Task: estimate the optB88-vdW//rev-vdW-DF2 result for the reaction HfCp2Cl2(g) + 0.7674 Si2H6(g) → HfSi(s) + 1.581 CpH(g) + 0.5349 SiCl2(g) + 1.047 C2H4(g) + 0.9302 HCl(g) (remark: this method missed its lab check, putting depositions too far uphill).
Answer: ΔE_elec of reaction 3.50 eV, thermodynamic driving force as ΔG of reaction at 200 °C, each gas at 1 bar 1.89 eV, thermodynamic driving force as ΔG of reaction at 300 °C, each gas at 1 bar 1.54 eV and thermodynamic driving force as ΔG of reaction at 400 °C, each gas at 1 bar 1.20 eV

Q: What does rev-vdW-DF2 give for formation of solid TiSi2 from gaseous Ti(CH3CH(CH3)O)4 and 2 SiH3Cl with 4 CH3C(CH3)O, 4 H2 and 2 HCl as gaseous by-products (remark: this method missed its lab check, putting depositions too far uphill)?
A: The ΔE_elec of reaction is 6.66 eV, the thermodynamic driving force as ΔG of reaction at 200 °C, each gas at 1 bar is 1.15 eV, the thermodynamic driving force as ΔG of reaction at 300 °C, each gas at 1 bar is 0.16 eV and the thermodynamic driving force as ΔG of reaction at 400 °C, each gas at 1 bar is -0.82 eV.

Task: estimate the RPBE//rev-vdW-DF2 result for the reaction 5 Ti(CH3)2Cp2(g) + 13 SiH3N(CH3)2(g) → Ti5Si3(s) + 10 cyclo[CH(SiH3)CHCHCHCH](g) + 13 CH3NCH2(g) + 5 C2H4(g) + 16 H2(g) (remark: this method missed its lab check, putting depositions too far uphill).
Answer: ΔE_elec of reaction 21.63 eV, thermodynamic driving force as ΔG of reaction at 200 °C, each gas at 1 bar 0.75 eV, thermodynamic driving force as ΔG of reaction at 300 °C, each gas at 1 bar -2.85 eV and thermodynamic driving force as ΔG of reaction at 400 °C, each gas at 1 bar -6.47 eV

Task: estimate the r2SCAN+rVV10//rev-vdW-DF2 result for the reaction Ru(hfac)2(CO)2(g) + 5 H2(g) + 6 O2(g) → Ru(s) + 6 CO2(g) + 6 CO(g) + 12 HF(g) (hfac: hexafluoroacetylacetonate) (remark: this method missed its lab check, putting depositions too far uphill).
Answer: ΔE_elec of reaction -22.46 eV, thermodynamic driving force as ΔG of reaction at 200 °C, each gas at 1 bar -31.57 eV, thermodynamic driving force as ΔG of reaction at 300 °C, each gas at 1 bar -33.48 eV and thermodynamic driving force as ΔG of reaction at 400 °C, each gas at 1 bar -35.39 eV

Task: estimate the rev-vdW-DF2 result for the reaction MoO2Br2(g) + 9 SiH2I2(g) → MoSi2(s) + 2 SiI3OH(g) + 4 SiHI3(g) + SiBr2(g) + 6 H2(g) (remark: this method missed its lab check, putting depositions too far uphill).
Answer: ΔE_elec of reaction -3.07 eV, thermodynamic driving force as ΔG of reaction at 200 °C, each gas at 1 bar -4.23 eV, thermodynamic driving force as ΔG of reaction at 300 °C, each gas at 1 bar -4.47 eV and thermodynamic driving force as ΔG of reaction at 400 °C, each gas at 1 bar -4.73 eV

Task: estimate the r2SCAN+rVV10//rev-vdW-DF2 result for the reaction W(C6H6)2(g) + 12 N2O(g) → W(s) + C6H6(g) + 6 CO2(g) + 3 H2(g) + 12 N2(g) (remark: this method missed its lab check, putting depositions too far uphill).
Answer: ΔE_elec of reaction -30.67 eV, thermodynamic driving force as ΔG of reaction at 200 °C, each gas at 1 bar -37.85 eV, thermodynamic driving force as ΔG of reaction at 300 °C, each gas at 1 bar -39.14 eV and thermodynamic driving force as ΔG of reaction at 400 °C, each gas at 1 bar -40.45 eV

Q: What does rev-vdW-DF2 give for the reaction NiCp(NO)(g) + 3/2 chd(g) → Ni(s) + 3/2 C6H6(g) + CpH(g) + 1/2 N2(g) + H2O(g) (chd: 1,3-cyclohexadiene) (remark: this method missed its lab check, putting depositions too far uphill)?
A: The ΔE_elec of reaction is -2.63 eV, the thermodynamic driving force as ΔG of reaction at 200 °C, each gas at 1 bar is -3.70 eV, the thermodynamic driving force as ΔG of reaction at 300 °C, each gas at 1 bar is -3.91 eV and the thermodynamic driving force as ΔG of reaction at 400 °C, each gas at 1 bar is -4.11 eV.

Q: What does RPBE//rev-vdW-DF2 give for the reaction Ti(C6H6)2(g) + 3 SiH2Cl2(g) → TiSi(s) + 2 C6H6(g) + 2 SiHCl3(g) + 2 H2(g), per Ti(C6H6)2 consumed (remark: this method missed its lab check, putting depositions too far uphill)?
A: The ΔE_elec of reaction is -1.95 eV, the thermodynamic driving force as ΔG of reaction at 200 °C, each gas at 1 bar is -2.98 eV, the thermodynamic driving force as ΔG of reaction at 300 °C, each gas at 1 bar is -3.18 eV and the thermodynamic driving force as ΔG of reaction at 400 °C, each gas at 1 bar is -3.39 eV.

Task: estimate the r2SCAN+rVV10//rev-vdW-DF2 result for the reaction 3 Hf(N(CH3)2)3Cp(g) + 4 NH3(g) → Hf3N4(s) + 3 CpH(g) + 9/2 C2H4(g) + 9 HCN(g) + 18 H2(g) (remark: this method missed its lab check, putting depositions too far uphill).
Answer: ΔE_elec of reaction 24.03 eV, thermodynamic driving force as ΔG of reaction at 200 °C, each gas at 1 bar 1.46 eV, thermodynamic driving force as ΔG of reaction at 300 °C, each gas at 1 bar -2.24 eV and thermodynamic driving force as ΔG of reaction at 400 °C, each gas at 1 bar -5.96 eV

Task: estimate the optB88-vdW//rev-vdW-DF2 result for the reaction Co(iPr-amd)2(g) + 17/10 SiH4(g) → Co(s) + 17/10 SiH3N(C(CH3)(NCH(CH3)2))(CH(CH3)2)(g) + 1/4 CH3CH2CH3(g) + 3/5 HCN(g) + 21/20 CH4(g) (iPr-amd: N,N'-diisopropylacetamidinate) (remark: this method missed its lab check, putting depositions too far uphill).
Answer: ΔE_elec of reaction -1.87 eV, thermodynamic driving force as ΔG of reaction at 200 °C, each gas at 1 bar -2.63 eV, thermodynamic driving force as ΔG of reaction at 300 °C, each gas at 1 bar -2.80 eV and thermodynamic driving force as ΔG of reaction at 400 °C, each gas at 1 bar -2.96 eV

Q: What does RPBE//rev-vdW-DF2 give for Ir(CH2CHCH2)(CO)3(g) + 6 H2O(g) → Ir(s) + 3 CO2(g) + 3 CO(g) + 17/2 H2(g) (remark: this method missed its lab check, putting depositions too far uphill)?
A: The ΔE_elec of reaction is 4.29 eV, the thermodynamic driving force as ΔG of reaction at 200 °C, each gas at 1 bar is -1.46 eV, the thermodynamic driving force as ΔG of reaction at 300 °C, each gas at 1 bar is -2.32 eV and the thermodynamic driving force as ΔG of reaction at 400 °C, each gas at 1 bar is -3.19 eV.

Task: estimate the rev-vdW-DF2 result for the reaction 3 MoO2Br2(g) + (CH3)3CNH2(g) → MoN(s) + 2 MoOBr3(g) + 4 CO(g) + 11/2 H2(g) (remark: this method missed its lab check, putting depositions too far uphill).
Answer: ΔE_elec of reaction 8.63 eV, thermodynamic driving force as ΔG of reaction at 200 °C, each gas at 1 bar 2.33 eV, thermodynamic driving force as ΔG of reaction at 300 °C, each gas at 1 bar 1.29 eV and thermodynamic driving force as ΔG of reaction at 400 °C, each gas at 1 bar 0.24 eV

Task: estimate the rev-vdW-DF2 result for the reaction Sc(MeCp)3(g) + SiH3N(CH3)2(g) → ScSi(s) + 3 cyclo[C(CH2)CHCHCHCH](g) + CH3NCH2(g) + 7/2 H2(g) (remark: this method missed its lab check, putting depositions too far uphill).
Answer: ΔE_elec of reaction 6.87 eV, thermodynamic driving force as ΔG of reaction at 200 °C, each gas at 1 bar 2.56 eV, thermodynamic driving force as ΔG of reaction at 300 °C, each gas at 1 bar 1.82 eV and thermodynamic driving force as ΔG of reaction at 400 °C, each gas at 1 bar 1.07 eV